RuCoNiSi6 [Imm2] | LDA | enthalpy of formation -0.50 eV per atom
InGa₂P₃ [P6₃mc, #186] | HSE06+D3(BJ) | calculated Eg^dir 1.683 eV